DFT results

We ran r2SCAN meta-GGA on the 24 Zn atoms in a-InGaZnO$_4$ at a low density of 5.24 g/cm³ (undefected host, quenched structure no. 5) (remark: not checked against measurements; a learned potential made the glass) and found that its initial-state σ(ΔE$_B$) of Zn 1s across atoms is 0.37 eV, its minimum initial-state ΔBE(Zn 1s) referenced to the average BE is -0.45 eV and its most positive initial-state Zn 1s chemical shift from the average binding energy of these zinc atoms is 0.96 eV. When the reaction RuCp2 → Ru(C5H5)* + C5H5* (RuCp2 = bis(cyclopentadienyl)ruthenium) on Cu (111), bare (simulation cell cross-section 0.88 nm²) is calculated with r2SCAN+rVV10 (remark: not checked against measurements), the reaction energy to the adsorbed products, relative to the separated reactants is -0.65 eV. We ran HSE06//r2SCAN+rVV10 on the reaction OH(surface) + HCl(g) → Cl(surface) + H2O(g) on hydroxylated anatase TiO$_2$ (001) slab, 4.7 terminal OH per nm², 1.6 OH per nm² replaced by Cl (1.28 nm^2 surface supercell) (remark: not checked against measurements) and found that its ΔE$_r$ averaged over coverage from 0 to this value is -0.05 eV and its average reaction energy from 0.8 per nm² to this coverage is -0.02 eV. When gaseous ZrOF⁻ (singlet, anion of: fluorooxozirconium) is calculated with PBE0-D3(BJ)//ωB97X-D3(BJ), the electronic energy of the triplet state with respect to the singlet state is 0.30 eV. We ran HSE06 ΔSCF on r2SCAN geometries on a Ga atom (neighbours O at 1.83, 1.87, 1.88 and 1.92 Å; nearest metal Ga at 2.73 Å; 2.25 Å from the defect) at an O vacancy (charge +2; the missing O was bonded to 2 Ga and 1 Zn; nearest metals Zn at 2.0 Å, Ga at 2.2 Å, Ga at 2.3 Å, Ga at 2.5 Å and Ga at 3.3 Å) in amorphous indium gallium zinc oxide with an atomic ratio of In:Ga:Zn = 2:1:1 (remark: not checked against measurements; a learned potential made the glass; without the cell's charged background, about 0.2 eV higher per unit of positive charge) and found that its Ga 2p core-level binding energy shift relative to the Ga average in the defect-free film is 0.98 eV. We ran transition-state theory on HSE06-D3(BJ)//r2SCAN+rVV10 with a ωB97M-V cluster correction on the reaction GeH4(g) → GeH3* + H* (dissociative adsorption; GeH3 goes to the Ge atom and H to the Sn atom) at the two atoms of one dimer (bare Ge and bare Sn) on otherwise H-covered Ge(001) with a (2×1) reconstruction (periodic surface cell, 2.56 nm²) (remark: r2SCAN+rVV10 missed its lab check on barriers) and found that its lg(r/s⁻¹) per free surface site, gas → TS, 1 Torr, 300 °C is -4.6, its lg(r/s⁻¹) per free surface site, gas → TS, 1 Torr, 400 °C is -3.5, its lg(r/s⁻¹) per free surface site, gas → TS, 1 Torr, 500 °C is -2.6, its log10(k/s⁻¹) from the adsorbed state at 300 °C is 1.4, its log10(k/s⁻¹) from the adsorbed state at 400 °C is 3.1 and its log10(k/s⁻¹) from the adsorbed state at 500 °C is 4.3. When the decomposition of surface-bound MoO$_2$Cl$_2$ to surface-bound MoOCl$_2$ and O on Mo(110) with 8.0 coadsorbed Cl atoms per nm² (cell cross-section 1.12 nm^2) is calculated with r2SCAN+rVV10//rev-vdW-DF2 (remark: the same calculation in rev-vdW-DF2 missed its lab check on clean surfaces' barriers; the layer rearranges into a higher form than its reference, and a lower one may exist; the saddle has no imaginary mode on a rigid slab), the energy barrier for the surface reaction from the adsorbed initial state is 0.93 eV. We ran RPBE//rev-vdW-DF2 on the bond scission CH$_3$CH$_2$OH(a) → CH$_2$CH$_2$OH(a) + H(a) on Ru(0001) with an ethylbenzene adlayer of 1.3 molecules/nm² (1.59 nm² cell, PhEt: ethylbenzene) (remark: the reactant is unbound in this method, so this means little) and found that its energy barrier for the surface reaction from the adsorbed initial state is 1.38 eV. We ran rev-vdW-DF2//r2SCAN+rVV10 on the reaction Zr(NMe2)4 → C8H23N4Zr* + H* (by C-H scission; Zr(NMe2)4 = tetrakis(dimethylamido)zirconium) on W (110), bare (simulation cell cross-section 1.13 nm²) (remark: not checked against measurements) and found that its reaction energy to the adsorbed products relative to the separated reactants (annealed surface) is -4.41 eV. We ran transition-state theory on optB88-vdW//r2SCAN+rVV10 on the reaction RuO4 → RuO4* (in which the surface's Si-N bond parts) at a full inhibitor layer of CF3COOH (bound by CF3COOH + NH2* → C2O2F3* + NH3; 3.4 per nm²), less one molecule per cell, on amorphous Si3N4 with 4.3 NH2 and 4.3 NH per nm² (1.16 nm² cell, gas at 10 Pa) (remark: not checked against measurements; a lower path may exist; a structure isn't fully relaxed; from a constrained structure, not a true saddle; its edge-sharing tetrahedra may be unusually reactive; one patch of a glass that a learned potential made; the slab has a lower form; with estimated vibrations) and found that its Arrhenius activation energy referenced to the adsorbed state at 250 °C is 4.77 eV, its common logarithm of the forward reaction rate coefficient (per second, from the adsorbed state) at 250 °C is -33.7 and its log10 of the reaction probability per surface collision at 250 °C is -43.9. When a surface O atom (bonded to H and Si, and to Mo of the adsorbate; 0.3 Å below the adsorbate-free surface's top heavy atom) beside the adsorbed product of the step O-MoOCl3* + H → O-MoOCl2* + HCl (earlier: MoOCl4 binds at O-H and loses Cl as HCl) on α-cristobalite SiO2(101) with 4.9 single silanols per nm² (coverage 0.61 per nm²) is calculated with HSE06 ΔSCF on r2SCAN+rVV10 geometries (remark: its lab check passed, but had no case like this; the product may have lower forms), the O 1s binding energy (referenced to the vacuum level of the adsorbate-free surface, calibrated to one measured line) is 539.39 eV and the O 1s relative binding energy (substrate line set to zero) is 1.43 eV. We ran scalar-relativistic r2SCAN on a single gas-phase pair of neutral Be and Ni atoms (state: lowest found, energy reference: free atoms) (remark: not checked against measurements) and found that its V(r = 1.4 Å) is 0.215 eV, its V(r = 1.5 Å) is -0.698 eV and its V(r = 1.6 Å) is -1.206 eV. When SiF2I adsorbed on Si-terminated hexagonal MoSi2(10-11) is calculated with rev-vdW-DF2 (remark: this method missed its lab check), the formation energy relative to HF(g), SiH$_4$(g), HI(g) and H$_2$(g) is -4.19 eV. When the O$_{i}$–C$_{i}$ center in Si (net spin moment: 1 μB for charge +1, 0 μB for charge 0) is calculated with r2SCAN meta-GGA (remark: such values missed their lab check), the Franck–Condon energy E$_{FC}$ in final charge state +1, from the ground-state geometry of initial charge state 0 is 0.08 eV, the S$_{HR}$ in charge state +1, from the geometry of charge state 0 is 2.2, the effective phonon energy ħΩ in charge state +1, along the +1/0 configuration coordinate is 35 meV, the Franck–Condon energy E$_{FC}$ in final charge state 0, from the ground-state geometry of initial charge state +1 is 0.08 eV, the S$_{HR}$ in charge state 0, from the geometry of charge state +1 is 2.2 and the effective phonon energy ħΩ in charge state 0, along the +1/0 configuration coordinate is 36 meV. We ran scalar-relativistic r2SCAN on an isolated pair of neutral Mn and Au atoms (lowest electronic state found, the interaction energy over the bare nuclei's repulsion) (remark: not checked against measurements) and found that its Coulomb screening function at an internuclear distance of 1.3 Å is 0.00189, its Coulomb screening function at an internuclear distance of 1.4 Å is 0.00130, its Coulomb screening function at an internuclear distance of 1.5 Å is 0.000877, its Coulomb screening function at an internuclear distance of 1.6 Å is 0.000550, its Coulomb screening function at an internuclear distance of 1.8 Å is 0.000131 and its Coulomb screening function at an internuclear distance of 2 Å is -8.26e-05. We ran r2SCAN+SOC on orthorhombic LaAu (space group No. 62) (r2SCAN-relaxed structure, b < c < a) and found that its average Fermi velocity is 3.22 ×10⁵ m/s.